formula; space group; system; method; remark; result
NH2/H-terminated Si(100)-(2×1) (one of each per dimer, all NH2 on the same side of the dimer row); -; "band of the rock of CH3 bonded to Si (the 2nd highest in wavenumber of 3 such; 2 modes per cell) at the reacting site after the step N-H* + SiMe3(NMe2) → N-SiMe3* + HNMe2, 1.2 nm² per periodic cell"; rev-vdW-DF2; the product may have lower forms; intensity-weighted ⟨ν̃_harm⟩ 743 cm^-1
α-quartz silica; P3221; Si_{i}, charge +2, C1 symmetry, local vibrational mode: the 2nd highest of 3 found about its light atoms, mostly of atoms other than the defect's Si, in a phonon gap; DFT (r2SCAN); "its lab check passed, but had no case like this; further local modes may be missing"; "harmonic frequency 1014 cm^-1; ω_harm (defect ²⁸Si → ³⁰Si) 1012 cm^-1"
β-Si3N4(0001) with 6.0 NH2/nm² and 6.0 NH/nm²; -; "band of the Hf-N stretch of N bonded to two C and Hf (mixed with the torsion of CH3 bonded to N; one mode per cell) at the reacting site after the step N-H* + HfCp(NMe2)3 → N-Hf(C5H5)(NMe2)2* + HNMe2, 1.5 nm² per periodic cell"; rev-vdW-DF2; "such values missed their lab check in r2SCAN+rVV10; the product may have lower forms; less sure, as it couples to atoms that were held"; harmonic vibrational frequency 303 cm^-1